First-principles data

1. Ni(acac)2 adsorbed on Al/Ni-terminated NiAl(110) precovered with 2.4 CH3 per nm², 1.64 nm² cell, acac: acetylacetonate: r²SCAN+rVV10//rev-vdW-DF2 (remark: the same calculation in rev-vdW-DF2 missed its lab check on clean surfaces) adsorption energy (negative if bound) -2.37 eV, change in adsorption energy from the clean surface (positive if weaker) -0.02 eV
2. antipolar Pbca-Hf₀.₅Zr₀.₅O₂ with 12.5% of the host cations replaced by yttrium and 3.12% of the oxygen sites left vacant to compensate, zero stress, one Hf₁₄Zr₁₄Y₄O₆₂ special quasirandom structure (SQS): r²SCAN+rVV10 effective coordination number of O 3.4, mean bond length of O 2.144 Å
3. one Co atom incorporated in the a-SiC:H network with 42% H, Fermi level at the middle of the band gap: r²SCAN+rVV10 on r²SCAN geometries (remark: not checked against measurements; the glass is a bond-switching model) most stable charge state 0.00 e
4. reaction Rh(C2H4)2(Cp)* → Rh(C2H4)2* + (Cp)* on Rh(111) precovered with 12.7 H per nm², 1.57 nm² surface supercell: harmonic transition-state theory on r²SCAN+rVV10//rev-vdW-DF2 (remark: the same calculation in rev-vdW-DF2 missed its lab check on clean surfaces' barriers; DFT didn't follow the whole path; the saddle is mainly another motion than the bond's breaking; the slab's lower magnetic state isn't used; may be too fast, as any rise to the separated fragments isn't counted) log10 of the forward rate constant in s⁻¹ (200 °C) 8.3, log10 of the forward rate constant in s⁻¹ (300 °C) 9.0, log10 of the forward rate constant in s⁻¹ (400 °C) 9.5
5. C (carbon) (Fd-3m), V_C, net charge +2 e: r²SCAN (remark: a lower structure may have been missed; this charge state may not be the stable one) distance from the vacant site to C (the 4 nearest C) 1.69 Å
6. amorphous indium gallium zinc oxide with an atomic ratio of In:Ga:Zn = 2:2:1, In atom (bonded to 5 O at 2.09 to 2.22 Å), sample 4, generated by quenching, no defect introduced: r²SCAN with semicore states (remark: such values missed their lab check, which had only other elements; a learned potential made the glass) quadrupole coupling C_Q of ¹¹⁵In 136 MHz
7. amorphous indium gallium zinc oxide with an atomic ratio of In:Ga:Zn = 10:1:1, O atom (neighbours In at 2.15 Å (which has 3 O), In at 2.17 Å (5 O), In at 2.19 Å (5 O), In at 2.37 Å (6 O); 2.45 Å from the defect) at an O vacancy (charge 0; the missing O was bonded to 3 In; nearest metals In at 1.5 Å, In at 1.9 Å, In at 2.6 Å, In at 3.0 Å and In at 3.5 Å), 1 eV broadening, energies calibrated against the measured ZnO peak: r²SCAN with half a core hole (remark: not checked against measurements; a learned potential made the glass) peak cross-section of the O K-edge absorption (1st of 4 peaks) 1.16 Mb, peak cross-section of the O K-edge absorption (2nd of 4 peaks) 0.99 Mb, peak cross-section of the O K-edge absorption (3rd of 4 peaks) 0.82 Mb, peak cross-section of the O K-edge absorption (4th of 4 peaks) 0.43 Mb
8. oxygen vacancy in amorphous Ga–Zn–O (Ga:Zn = 2:1), structure 5, 168 atoms per cell: HISS + transition-state theory with r²SCAN prefactors (remark: a learned potential made the glass; not checked against measurements; a lower path may be missing) activation energy of the defect's diffusivity (charge +2, 100 to 400 °C) 1.70 eV, log10 of the diffusivity's Arrhenius prefactor in cm²/s (charge +2, 100 to 400 °C) -2.1
9. S + S system (two neutral atoms in free space), for the lowest-energy unrestricted determinant found: scalar-relativistic r²SCAN (remark: spin-contaminated, so the true ground state's may differ) net number of unpaired spins (0.4 Å apart) 0.00, net number of unpaired spins (0.45 Å apart) 0.00, net number of unpaired spins (0.5 Å apart) 0.00, net number of unpaired spins (0.6 Å apart) 0.00, net number of unpaired spins (0.7 Å apart) 0.00
10. gaseous Ru(OAc)3, name: tris(acetato)ruthenium: B2GP-PLYP-D3(BJ)//ωB97X-D3(BJ) (remark: not checked against measurements) vertical ionization energy 8.22 eV, adiabatic ionization energy 7.96 eV, vertical electron affinity 1.51 eV, adiabatic electron affinity 1.80 eV, anion vertical detachment energy 2.13 eV
11. single Ti-for-Co substitution 0.1 Å under the mixed Co–Si termination of CoSi(100): r²SCAN+rVV10 on rescaled rev-vdW-DF2 geometries (remark: the same calculation in rev-vdW-DF2 missed its lab check on pure metals; the slab may have a lower magnetic state) segregation energy (from the like site 4.3 Å deep, negative if this site is favored) -1.38 eV
12. monoclinic HfO2 (P21/c), interstitial Ir, charge +1, atom: O with 1 Ir at 2.06 Å and 3 Hf at 2.11 to 2.24 Å, 2.1 Å from the defect: HSE06 ΔSCF on r²SCAN geometries (remark: such values missed their lab check) core-level O 1s binding-energy shift (relative to the same site in the perfect crystal) 0.97 eV, core-level O 1s binding-energy shift (relative to the mean over O's sites in the perfect crystal) 0.71 eV